| Formula | Case | Method | Remark | F 1s core-level binding energy (CLBE, from the surface's pre-adsorption vacuum level, aligned to one measured peak) [eV] |
|---|---|---|---|---|
| pristine monoclinic HfO2(001) | F atom (in BF2; bonded to B, and to Hf of the surface) of reacted BF3 (split into BF2 (on Hf and O) and F (on Hf)), coverage 0.95 × 10¹⁴ cm⁻² | PBEsol ΔSCF on r²SCAN+rVV10 geometries | its lab check passed, but had no case like this; the surface is metastable, as it has a lower form; other products may be lower | 692.00 |